First-principles data

- adsorbed Cu cluster of 6 atoms on alpha-cristobalite SiO<sub>2</sub> (101) having 4.9 Si-H sites per nm², lowest form found, unreacted with the surface: r2SCAN+rVV10 (remark: this method missed its lab check; rests on an intact structure that is metastable against reacting with the surface) binding energy per atom against isolated adatoms (positive if bound) 2.09 eV, energy per atom relative to the bulk metal 1.70 eV, binding energy per atom against free atoms (positive if bound) 2.44 eV, energy to split into adsorbed clusters of 4 and 2 atoms 2.84 eV, energy to split into adsorbed clusters of 3 and 3 atoms 4.15 eV
- Mo_5 on Si(111):CH<sub>3</sub>, one CH<sub>3</sub> per outermost Si atom, lowest form found, unreacted with the surface: r2SCAN+rVV10 (remark: this method missed its lab check; an atom lies within the surface; includes the cost of raising sunken adatoms to the surface; rests on an intact structure that is metastable against reacting with the surface) binding energy per atom against isolated adatoms (positive if bound) 0.60 eV
- 4-atom Mo cluster on TiN(111) capped by 1 ML F occupying the N sites of the following layer, lowest form found, unreacted with the surface: DFT (PBEsol) (remark: the same calculation in r2SCAN+rVV10 missed its lab check; a larger cell may hold a lower, longer shape; rests on an intact structure that is metastable against reacting with the surface; a cluster changed between flat and heaped in this method; an idealized termination; the flat form isn't level) binding energy per atom against isolated adatoms (positive if bound) 3.23 eV, energy to detach one atom as an isolated adatom 4.59 eV, energy per atom relative to the bulk metal 3.83 eV, binding energy per atom against free atoms (positive if bound) 3.29 eV, energy to split into adsorbed clusters of 2 and 2 atoms 3.60 eV